First-principles data

An O atom (bonded to 2 In and 1 Zn; 2.74 Å from the defect) at an O vacancy holding two H (charge 0; as two H on metals; the missing O was bonded to 4 In; nearest metals In at 2.1 Å, In at 2.1 Å, In at 2.3 Å, In at 2.5 Å and In at 3.5 Å) in amorphous indium zinc oxide with an atomic In:Zn ratio of 1:1 was studied in HSE06 on r2SCAN geometries (remark: such values missed their lab check; a learned potential made the glass; includes a lasting rearrangement of the glass), where its nuclear quadrupole coupling constant C_Q of ¹⁷O equals 5.66 MHz.

Within PBEsol on r2SCAN+rVV10 geometries, an unsupported w-ZnO(10-10) film (P6_3mc, 6 cation layers) (2×1 cell, with 5 H2O taken up on each face per 34 Å² cell) (remark: the same calculation in r2SCAN+rVV10 missed its lab check) is found to have a surface formation energy (mean of both faces, relative to the crystal and free H2O at 0 K) of -1.32 J/m^2 and a binding energy per adsorbed H₂O relative to the pristine film (negative for favorable binding) of -0.974 eV.